Computed values

Nb at the Σ11 (332)[1-10] symmetric tilt grain boundary in bcc Mo, one solute atom per 0.93 nm² | r²SCAN (remark: this method missed its lab check) | E_seg at the most favorable segregation site, relative to a substitutional site in bulk Mo (negative if bound): -0.22 eV